Computed values

Calculations on trigonal Al2 B1 N2 P1 (space group P3m1) with HSE06 yield a calculated band gap of 0.00 eV. With LDA, we obtain for monoclinic C<sub>3</sub>H<sub>4</sub>I<sub>2</sub>O<sub>2</sub> (space group P2<sub>1</sub>/c) (at 1.5 GPa) a mean electron effective mass of 3.75 m_e. Calculations on orthorhombic Ir2 Nb3 Ti3 (space group Pmm2) with r2SCAN+D3(BJ)-ATM+SOC yield a formation energy of -0.59 eV/atom. Calculations on monoclinic S1 Se7 Ti3 Zr1 (space group Cm) with MACE-MPA-0 (machine-learned potential) (remark: doubtful: it includes the strain energy of another functional's geometry) yield a formation energy of -1.18 eV/atom. Calculations on tetragonal Ru1 Sc1 Zn5 (space group P4/mmm) (-1.2% biaxial strain in the (001) plane) with r2SCAN yield a strain normal to the (001) plane of 1.644 %. With r2SCAN, we obtain for tetragonal Au3 Cd1 (space group I4/mmm) a lattice constant a of 4.163 Å, a lattice constant c of 8.359 Å, a density of 16.13 g/cm³, a mean distance to the nearest neighbour of 2.943 Å, a shortest distance from Cd to its first shell of neighbours of 2.943 Å and a longest distance from Cd to its first shell of neighbours of 2.949 Å. With HSE06+D3(BJ), we obtain for monoclinic C<sub>28</sub>H<sub>14</sub>O<sub>6</sub> (space group P2<sub>1</sub>/c) a calculated band gap of 1.04 eV. With rigid-ion Morse (force field), we obtain for tetragonal ordered Ba<sub>0.5</sub>Sr<sub>0.5</sub>O (space group P4/mmm) a bulk modulus of 64 GPa.